According to r2SCAN+rVV10, the reaction SiCl2(g) → SiCl2* (addition to dangling bonds; the Si atom bridges the two sites) at the two atoms of one dimer (bare Si and bare Si) on 3C-SiC(001) (2×1), H-covered apart from the site (surface supercell of 1.52 nm²) has a product Si-Si bond distance (shorter of the two bonds formed) of 2.32 Å and a newly formed Si–Si bond length in the product (longer of two) of 2.32 Å.